Computed values

Within binary-encounter-Bethe (BEB) theory on Hartree-Fock orbitals with an ωB97M-V threshold, gaseous RhCp2 (name: bis(cyclopentadienyl)rhodium) (remark: not checked against measurements; Hartree-Fock's electronic state may differ from DFT's) is found to have a peak total electron-impact ionization cross section of 27.5 Å² and an electron energy at the peak of the ionization cross section of 74 eV. The reaction BH3(g) → BH2* + H* (dissociative adsorption) at the two atoms of one dimer (bare Si and bare Si) on Si(001)-(2×1):H surface, apart from the reacting sites (surface supercell of 2.36 nm²) was studied in HSE06-D3(BJ)//r2SCAN+rVV10 with a ωB97M-V cluster correction (remark: not checked against measurements), where its reaction energy (from the separated reactants to the product) equals -2.21 eV. Within rev-vdW-DF2, gaseous GaC8F3H15NO, the monomer of Ga2(C6H9F3NO)2(Me)4 (C6H9F3NO has SMILES CC(C)(C)N=C([O-])C(F)(F)F) (from the crystal with space group P21/c, 2 formula units per primitive cell, hypothetical packing copied from the Al analogue, an ordered model of a disordered crystal) is found to have a dipole moment of 3.51 D. An F atom (in C5HF6O2, which has no bond to the surface; bonded to C; one of 6 alike) of reacted hexafluoroacetylacetone (enol) (split into C5HF6O2 (with no bond to the surface) and H (on N)) on amorphous Si2N2O with 1.7 NH2, 3.4 OH and 3.4 NH per nm² (coverage 0.85 per nm²) was studied in PBEsol ΔSCF on r2SCAN+rVV10 geometries (remark: not checked against measurements; one small patch, and a learned potential made the glass; the surface is metastable, as it has a lower form; other products may be lower), where its core-level F 1s binding-energy shift (relative to F bonded to C in gaseous Hhfac, 1.34 Å from its heavy neighbour) equals -2.12 eV. A surface Cu atom (bonded to 9 Cu, and to N of the adsorbate; 0.1 Å above the adsorbate-free surface's top heavy atom; one of 3 alike) beside reacted FNO (split into F (on Cu) and NO (on Cu)) on clean Cu(111) (adsorbate coverage of 1.14 per nm²) was studied in RPBE ΔSCF on r2SCAN+rVV10 geometries (remark: its lab check passed, but had no case like this; other products may be lower), where its core-level Cu 2p3/2 binding energy (from the Fermi level, calibrated to one measured line) equals 932.85 eV and its core-level Cu 2p3/2 binding-energy shift (relative to the substrate's own line) equals 0.04 eV. Within r2SCAN, Re (hcp) bicrystal with a (10-11) symmetric tilt boundary, rotation axis [1-210] (remark: not checked against measurements) is found to have a work of separation of 6.80 J/m². an excess Al atom in non-crystalline MgSiO3 (q = 0 e, averaged over the simulation cells) was studied in PBEsol on r2SCAN geometries (remark: not checked against measurements; a learned potential made the glass; charge or spin leaves the guest in some cells; may be too low, as a lower state was found), where its barrier to migrate 10 Å from its lowest site equals 3.40 eV. Within LDA, TiO2 in the rutile structure (monodomain Cm phase, (111) film epitaxially constrained to the RuO2 lattice, ideal rutile frame with a ≤ b, fixed strain, T = 0 K) (remark: the same calculation in r2SCAN+rVV10 missed its lab check; its symmetry isn't settled; undoped rutile TiO2 comes out much too soft) is found to have a mean static permittivity of 251, a static permittivity normal to the film of 292, a static permittivity along a of 149, a static permittivity along b of 149 and a static permittivity along c of 454. Within scalar-relativistic r2SCAN, a free pair of neutral tellurium and osmium atoms (lowest-energy state found, μ > 0 for Os(δ+) polarity) is found to have a dipole moment (1.5 Å apart) of -0.68 D, a dipole moment (1.6 Å apart) of -0.54 D, a dipole moment (1.8 Å apart) of 0.30 D, a dipole moment (2 Å apart) of 0.48 D and a dipole moment (2.2 Å apart) of 1.78 D. AlN [P6_3mc] (B4 structure, uniaxial strain ε_zz with z ⊥ (11-20), ε_xx = ε_yy = 0) was studied in RPBE, where its true tensile stress (at 18% tensile strain) equals 40.3 GPa and its true tensile stress (at 21% tensile strain) equals 42.5 GPa. An O atom (bonded to 1 In, 1 Ga and 2 Zn; 3.50 Å from the defect) at interstitial H (charge +1; as a hydroxyl; nearest metals In at 2.4 Å, In at 2.6 Å, Zn at 2.8 Å, Zn at 2.8 Å and Ga at 2.8 Å) in a-InGaZnO4 obtained at a quenching rate of 270 K ps⁻¹ was studied in HSE06 on r2SCAN geometries (remark: such values missed their lab check; a learned potential made the glass), where its quadrupole coupling C_Q of ¹⁷O equals 1.59 MHz. Within r2SCAN-D4//ωB97X-D3(BJ), electron-impact cracking of Si2H5(NiPr2) gas to SiH2(NiPr2)⁺ + SiH3 + 2e⁻ (parent molecule: (diisopropylamino)disilane) (remark: not checked against measurements) is found to have a thermochemical threshold energy at 0 K of 8.99 eV. the surface reaction COH(a) → OH(a) + C(a) over Al-terminated CuAl2(001) (θ phase) was studied in rev-vdW-DF2, where its C-O distance in the transition state (breaking bond) equals 1.88 Å, its magnitude of the transition state's imaginary frequency (rigid slab) equals 259 cm-1, its net Bader charge on the adsorbate in the transition state equals -2.39 e and its zero-point correction to the forward barrier equals -0.04 eV. wurtzite Ga0.75Sc0.25N containing 4.17 at.% yttrium relative to total cations (zero pressure, one Ga34Sc12Y2N48 SQS) was studied in HSE06 on r2SCAN+rVV10 geometries (remark: this method missed its lab check), where its calculated band gap (counting any defect levels) equals 3.60 eV. an isolated pair of neutral B and Si atoms (lowest electronic state found, classical scattering by the repulsive part of the potential, by centre-of-mass energy) was studied in scalar-relativistic LDA (remark: not checked against measurements), where its momentum-transfer cross section (at 100 eV) equals 1.69 Å², its momentum-transfer cross section (at 300 eV) equals 0.825 Å², its momentum-transfer cross section (at 1000 eV) equals 0.333 Å² and its momentum-transfer cross section (at 3000 eV) equals 0.113 Å². Within PBE0-D3(BJ)//ωB97X-D3(BJ), the gas-phase dissociation BBr3(py) → BBr3 + pyridine (py: pyridine) (remark: not checked against measurements) is found to have a bond dissociation energy at 0 K of 1.28 eV. Iron on the gallium site at the (10-10) inversion domain boundary (IDB*) in GaN [P6_3mc] (q = 0) was studied in PBEsol on r2SCAN geometries (remark: not checked against measurements), where its segregation energy (on the site nearest the fault plane, negative if bound) equals -0.077 eV. Substitutional bromine on the oxygen site in sapphire (Al2O3) (q = +1, defect density 1×10²⁰ cm⁻³, without phonon-carrier scattering, orientational average) was studied in r2SCAN + T-matrix and Boltzmann transport (remark: this method missed its lab check on dopants that give free carriers; the defect's scattering is probably a little low), where its lattice thermal conductivity at 300 K (free paths limited by boundaries to 20 nm) equals 10.6 W/(m K), its lattice thermal conductivity at 300 K (free paths limited by boundaries to 100 nm) equals 16.4 W/(m K) and its lattice thermal conductivity at 300 K (free paths limited by boundaries to 1000 nm) equals 23.7 W/(m K). Ti (hcp) bicrystal with a (11-27) symmetric tilt boundary, rotation axis [1-100] was studied in r2SCAN (remark: not checked against measurements; r2SCAN puts another bulk phase lower; a lower structure may exist; may depend on the cell's size; the boundary is a wide layer), where its work of separation to the crystal's plain, relaxed faces equals 3.37 J/m². Within optB88-vdW//rev-vdW-DF2, P2 adsorbed on Ir(211) (remark: the same calculation in rev-vdW-DF2 missed its lab check; a pose with a barely broken bond is lower; some starts fell apart, so it may be short-lived) is found to have a formation energy (against PH3(g) and H2(g)) of -3.81 eV. interstitial O in a bcc Mo Σ27 (1 -4 1)/(-11 -4 5) asymmetric GB with 35.4° misorientation (site 2 of 87, sorted from most to least stable with an ML potential, 0.79 solute atoms nm⁻²) was studied in PBEsol (remark: not checked against measurements; the solute changed the boundary's structure), where its segregation energy from its most stable site in bulk Mo (negative if bound) equals -2.46 eV. Zr2SnC MAX phase was studied in r2SCAN + Boltzmann transport with electron-phonon scattering (remark: this method missed its lab check), where its phonon-limited resistivity at 295 K (along a) equals 14.4 μΩ cm, its phonon-limited resistivity at 295 K (along c) equals 29.7 μΩ cm, its phonon-limited resistivity at 295 K (from the conductivity's mean over directions) equals 17.4 μΩ cm and its electron mean free path at 295 K, as ρλ over the phonon-limited resistivity equals 8.39 nm. a 3-atom Ti cluster on bare wurtzite ZnO(10-10) (lowest form found, including any reaction with the surface) was studied in PBEsol (remark: the same calculation in r2SCAN+rVV10 missed its lab check; it reacts with the surface, and a lower structure may well be missing), where its binding energy per atom against isolated adatoms (positive if bound) equals 0.23 eV, its energy per atom relative to the bulk metal equals -1.99 eV and its binding energy per atom against free atoms (positive if bound) equals 7.81 eV. the gas-phase reaction SnMe(NMe2)3 + NH3 → SnMe(NH2)(NMe2)2 + HNMe2 was studied in ωB97M-V//PBE0-D3(BJ) (remark: not checked against measurements; the barrier from the reactants' complex may be much higher), where its activation enthalpy at 298 K (one step, from separated reactants) equals 46.6 kJ/mol, its Gibbs energy of activation at 298 K and 1 bar (one step, from separated reactants) equals 95 kJ/mol, its Gibbs energy of activation at 500 K and 1 bar (one step, from separated reactants) equals 127 kJ/mol and its Gibbs energy of activation at 700 K and 1 bar (one step, from separated reactants) equals 158 kJ/mol. Within ωB97M-V//ωB97X-D3(BJ), the O⁻ + WOS⁺ ion-pair channel of gas-phase WO2S under electron impact (remark: not checked against measurements) is found to have a thermochemical threshold energy at 0 K of 13.16 eV. anatase TiO2 with 1 Ca for Ti and 2 interstitial H in 16 formula units (lowest arrangement found, stress-free, space group C2, the ideal anatase cell's axes a ≤ b) was studied in LDA (remark: the same calculation in PBEsol on the r2SCAN+rVV10 structure missed its lab check), where its optical permittivity along a equals 6.36, its optical permittivity along b equals 6.36 and its optical permittivity along c equals 5.90. Within LAK, H on O's site in a stack of amorphous HfO2 between TaN(001) electrodes with 4.8 more O per nm² (interface 1, 1.9 Å from the electrode's outermost plane, site bonded to 2 Hf and 1 Ta, 8.0×10¹³ /cm²) (remark: one site in one model; the defect moves or rebonds away from this site; not checked against measurements) is found to have a formation energy at the electrode's Fermi level (against H2 molecules and O2 molecules) of 3.73 eV. A Zn atom (neighbours O at 1.93, 1.96, 1.96 and 2.00 Å; H at 1.71 Å; nearest metal Ga at 2.88 Å; 1.71 Å from the defect) at interstitial H (charge 0; as H on metal; nearest metals Zn at 1.7 Å, Ga at 1.9 Å, Ga at 2.6 Å, Zn at 2.8 Å and Ga at 3.4 Å) in amorphous gallium-zinc oxide (2:1 Ga:Zn) was studied in LAK on r2SCAN geometries (remark: a learned potential made the glass; the structure isn't a minimum in HSE06; the isotropic part lacks core polarization; this form is never the stable one in HSE06), where its isotropic ⁶⁷Zn hyperfine coupling equals -46.3 MHz, its principal ⁶⁷Zn hyperfine value (smallest in size) equals -24.1 MHz, its principal ⁶⁷Zn hyperfine value (middle in size) equals -48.3 MHz and its principal ⁶⁷Zn hyperfine value (largest in size) equals -66.5 MHz. An In atom (bonded to 5 O; 3.88 Å from the defect) at an O vacancy holding one H (charge +1; as H on metal; the missing O was bonded to 3 In; nearest metals In at 2.0 Å, In at 2.1 Å, In at 2.2 Å, In at 3.7 Å and In at 3.7 Å) in amorphous In-Ga oxide (In:Ga = 3:1) was studied in r2SCAN (remark: such values missed their lab check, which had only other elements; a learned potential made the glass), where its quadrupole coupling C_Q of ¹¹⁵In equals -423 MHz and its field-gradient asymmetry η equals 0.56. The reaction O-SiMe2(NMe2)* + H → O-SiMe(NMe2)(CH2)* + H2 (hydrogen abstraction by a radical; following O-H* + SiMe2(NMe2)2 → O-SiMe2(NMe2)* + HNMe2; the grafted Si is bonded to one O of the surface) on SiO2(101) surface (α-cristobalite) bearing 4.9 OH/nm² as single silanols (surface supercell of 1.63 nm²) was studied in ωB97M-V//r2SCAN+rVV10 (remark: not checked against measurements), where its adsorption energy before reaction (negative if bound) equals 0.02 eV, its reaction energy (from the separated reactants to the separated products) equals 0.02 eV, its reaction energy (from the separated reactants to the adsorbed products, before desorption) equals -0.07 eV and its desorption energy of the gaseous product equals 0.08 eV. the SnS-type GeSe monolayer (in a form with no polar shift, on the polar form's lattice) was studied in r2SCAN (remark: not checked against measurements; the gap closes away from the polar form, so it's sensitive to the k-mesh), where its energy relative to the polar form equals 737.56 meV per 4-atom cell. Within B2GP-PLYP-D3(BJ)//ωB97X-D3(BJ), gaseous OsCp⁻ (triplet, anion of: (cyclopentadienyl)osmium) (remark: the singlet is spin-contaminated, so the true gap is probably about twice this; a ground state's spin is unsure) is found to have an electronic energy of the singlet relative to the triplet of 0.12 eV.